Calculated properties

With PET-OMat-S (machine-learned potential), we obtain for Cr4Mo3V2 in P-3m1, trigonal a VRH shear modulus G of 92.86 GPa, a VRH-averaged elastic modulus E of 245.4 GPa, an elastic stiffness constant C11 of 347.0 GPa, an elastic stiffness constant C12 of 161.2 GPa, an elastic stiffness constant C13 of 179.9 GPa and an elastic stiffness constant C33 of 328.0 GPa.
Calculations on the (001) surface of Au5Ag2 in C2/c (14.9 Å film) with PBEsol yield a surface energy per unit area of 1.20 J m⁻².
With PBEsol+DMFT, we obtain for AlCrLa3S7 in P6_3, hexagonal a largest persistent d-electron local moment in the paramagnet of 3.846 μ_B and a largest unscreened (instantaneous) d-shell local moment of 3.978 μ_B.
Calculations on GaTe (gallium monotelluride) in R-3m, rhombohedral with LDA yield a DOS near EF (about ±0.4 eV) of 0.043 states/eV per atom.
With r2SCAN, we obtain for TiTa3Si4 in Cmc2_1, orthorhombic an atomic volume of 15.0 Å³ per atom.
With PET-OMAD-S+D3(BJ) (machine-learned potential), we obtain for Al2Ga2NP3 in Cm, monoclinic a K0 of 103 GPa.
Calculations on SnCuZr (010) in Pnma, orthorhombic (8.6 Å thick film) with r2SCAN yield a surface energy per unit area of 1.52 J m⁻².
Calculations on the (001) surface of Ca2SiO4 in C2/c (8.9 Å film) with HSE06 yield an ionization potential (IP) of 7.52 eV.